Computed values

formula & symmetry & method & result \\
\hline
CaYNi$_{2}$ & Amm2 & r2SCAN meta-GGA & unscreened plasma energy of free electrons 3.41 eV; least unscreened plasma energy over polarisations 2.27 eV; lowest plasmon 8.02 eV; plasmonic quality −ε1/ε2 at 633 nm 0.15; sunlight absorbed by an opaque piece 43 %; daylight through a 10 nm film 27 % \\
RbGeF$_{5}$ & P4/mmm & r²SCAN shifted to the HSE06 gap & refractive index at long wavelengths 1.38; electronic permittivity 1.92; refractive index at 589 nm 1.39; birefringence at long wavelengths 0.001; birefringence at 589 nm 0.001; Abbe number 100 \\